{"compound": "In3Ga5Te3Se5", "space_group": "P3m1", "system": "neutral Se vacancy (site 1 of 5), 48-atom cell, from the pure elements", "method": "r²SCAN+rVV10", "remark": "doubtful: it includes the strain energy of another functional's geometry", "energy of formation [eV]": 3.5}
{"compound": "K2SbNbO6", "space_group": "Pmm2", "system": "neutral O vacancy (site 5 of 5), 40-atom cell, from the pure elements", "method": "WC", "remark": "doubtful: it includes the strain energy of another functional's geometry", "energy of formation [eV]": 2.9}
{"compound": "InGaNAs", "space_group": "R3m", "system": "neutral antisite As on the In sublattice (As_{In}), 28-atom supercell, elemental reference states", "method": "r²SCAN", "remark": "doubtful: it includes the strain energy of another functional's geometry", "energy of formation [eV]": 2.6}
{"compound": "Hf3Sn3N8", "space_group": "R-3m", "system": "neutral N vacancy (next to 2 Hf and 2 Sn), 28-atom cell, from the pure elements", "method": "PET-OMat-S (machine-learned potential)", "energy of formation [eV]": 1.4}
{"compound": "Sn4SSe7", "space_group": "Pm", "system": "neutral Sn vacancy (V_{Sn}) (site 1 of 4), 24-atom supercell, elemental reference states", "method": "PET-OMat-S+D3(BJ) (machine-learned potential)", "energy of formation [eV]": 2.7}
{"compound": "chromite (FeCr2O4)", "system": "neutral Cr vacancy (V_{Cr}), 28-atom supercell, elemental reference states", "method": "PBEsol", "remark": "doubtful", "energy of formation [eV]": 0.8}
{"compound": "ZrTiSi2", "space_group": "Pmc2_1", "system": "neutral Zr vacancy (V_{Zr}), 32-atom supercell, elemental reference states", "method": "PBEsol", "energy of formation [eV]": 3.8}
{"compound": "Pb2ZrTiO6 (lead zirconate titanate 50/50)", "space_group": "P4mm", "system": "neutral Pb vacancy (V_{Pb}) (site 2 of 2), 30-atom supercell, elemental reference states", "method": "LDA", "remark": "doubtful: it includes the strain energy of another functional's geometry", "energy of formation [eV]": 5.6}
{"compound": "tetragonal potassium metaniobate", "system": "neutral O vacancy (V_{O}) (next to 1 Nb), 30-atom supercell, elemental reference states", "method": "SevenNet-l3i5 (machine-learned potential)", "energy of formation [eV]": 4.8}
{"compound": "TaNb2N3", "space_group": "P-6m2", "system": "neutral Nb vacancy, 24-atom cell, from the pure elements", "method": "PET-MAD-S 1.6 (machine-learned potential)", "energy of formation [eV]": 3.0}
{"compound": "MoSSe", "space_group": "P-3m1", "system": "neutral interstitial Mo (Mo_{i}), 24-atom supercell, elemental reference states", "method": "r²SCAN+D3(BJ)", "energy of formation [eV]": 1.8}
{"compound": "ScTaMo4", "space_group": "F-43m", "system": "neutral Ta vacancy (V_{Ta}), 24-atom supercell, elemental reference states", "method": "MACE-MPA-0 (machine-learned potential)", "energy of formation [eV]": 4.2}
{"compound": "LaBeSbO", "space_group": "P4/nmm", "system": "neutral La vacancy (V_{La}), 32-atom supercell, elemental reference states", "method": "SevenNet-0 (machine-learned potential)", "energy of formation [eV]": 6.2}
{"compound": "Ga2AlAs3", "space_group": "P1", "system": "neutral Al vacancy (V_{Al}) (site 1 of 2), 24-atom supercell, elemental reference states", "method": "LDA", "remark": "doubtful", "energy of formation [eV]": 3.6}
{"compound": "Mg2Zn2S3Se", "space_group": "P3m1", "system": "neutral antisite Mg on the Zn sublattice (Mg_{Zn}) (next to 1 S and 3 Se), 32-atom supercell, elemental reference states", "method": "PBEsol", "energy of formation [eV]": -1.0}
{"compound": "Ga2Al3Sb5", "space_group": "Cm", "system": "neutral Sb vacancy (V_{Sb}) (site 4 of 5), 30-atom supercell, elemental reference states", "method": "PBE", "remark": "doubtful", "energy of formation [eV]": 3.2}
{"compound": "Zr2TiSnN4Cl4", "space_group": "Fmm2", "system": "neutral antisite Ti on the Zr sublattice (Ti_{Zr}), 36-atom supercell, elemental reference states", "method": "r²SCAN+rVV10", "energy of formation [eV]": 0.7}
{"compound": "Re3MoO12", "space_group": "P4/mmm", "system": "neutral O vacancy (V_{O}) (site 1 of 4), 32-atom supercell, elemental reference states", "method": "r²SCAN+rVV10", "remark": "doubtful: it includes the strain energy of another functional's geometry", "energy of formation [eV]": 4.1}
{"compound": "CdZrSb2", "space_group": "P3m1", "system": "neutral Zr vacancy (V_{Zr}), 36-atom supercell, elemental reference states", "method": "PET-OMat-S+D3(BJ) (machine-learned potential)", "energy of formation [eV]": 1.7}
{"compound": "TiAgZn3P4", "space_group": "P-43m", "system": "neutral Ti vacancy (V_{Ti}), 36-atom supercell, elemental reference states", "method": "r²SCAN", "energy of formation [eV]": 5.1}
{"compound": "GaS", "system": "neutral S vacancy in a sheet, 36-atom cell, Ga-rich", "method": "SevenNet-l3i5 (machine-learned potential)", "energy of formation [eV]": 0.8}
{"compound": "K2PdC2", "space_group": "P-3m1", "system": "neutral interstitial C (C_{i}), 30-atom supercell, elemental reference states", "method": "SevenNet-l3i5 (machine-learned potential)", "energy of formation [eV]": 2.9}
{"compound": "NbW2MoSe8", "space_group": "Pmm2", "system": "neutral interstitial Mo (Mo_{i}), 24-atom supercell, elemental reference states", "method": "PBE+D3(BJ)", "energy of formation [eV]": 1.6}
{"compound": "SiC (carborundum)", "space_group": "C2", "system": "neutral antisite Si on the C sublattice (Si_{C}) (site 3 of 3), in the carbon-rich limit, using a cell of 30 atoms", "method": "LDA", "remark": "doubtful: it includes the strain energy of another functional's geometry", "energy of formation [eV]": -1.4}
{"compound": "Hf2Te3S3", "system": "neutral Te vacancy (next to 1 S) in a sheet, 32-atom cell, from the pure elements", "method": "r²SCAN", "remark": "doubtful: it includes the strain energy of another functional's geometry", "energy of formation [eV]": -0.3}
{"compound": "CaBe2Ge2", "space_group": "P4/nmm", "system": "neutral antisite Be on the Ge sublattice (Be_{Ge}) (4-fold site), 30-atom supercell, elemental reference states", "method": "PET-OMat-S (machine-learned potential)", "energy of formation [eV]": 0.5}
{"compound": "In4GaP5", "space_group": "Cm", "system": "neutral interstitial In (In_{i}), 30-atom supercell, elemental reference states", "method": "PBE+D3(BJ)", "remark": "doubtful: it includes the strain energy of another functional's geometry", "energy of formation [eV]": 2.9}
{"compound": "Ge4Si3", "space_group": "Cm", "system": "neutral antisite Ge on the Si sublattice (Ge_{Si}) (site 6 of 6), in the germanium-rich limit, using a cell of 42 atoms", "method": "PBEsol", "energy of formation [eV]": 0.0}
{"compound": "FeScO3", "space_group": "R32", "system": "neutral O vacancy (V_{O}) (next to 2 Fe), 40-atom supercell, elemental reference states", "method": "r²SCAN", "remark": "doubtful: it includes the strain energy of another functional's geometry", "energy of formation [eV]": 5.0}
{"compound": "Ti5CN4", "space_group": "C2/m", "system": "neutral Ti vacancy (V_{Ti}) (next to 2 C and 4 N), 30-atom supercell, elemental reference states", "method": "PBEsol", "energy of formation [eV]": 4.9}
{"compound": "HfZrO4 (hafnium zirconate)", "space_group": "P2_1/m", "system": "neutral Hf vacancy (V_{Hf}), 24-atom supercell, elemental reference states", "method": "PBE", "remark": "doubtful: it includes the strain energy of another functional's geometry", "energy of formation [eV]": 16.1}
{"compound": "WO3 (tungstia)", "space_group": "Cmcm", "system": "neutral O vacancy (V_{O}) (next to 1 W), in the tungsten-rich limit, using a cell of 32 atoms", "method": "SCAN", "remark": "doubtful: it includes the strain energy of another functional's geometry", "energy of formation [eV]": 1.7}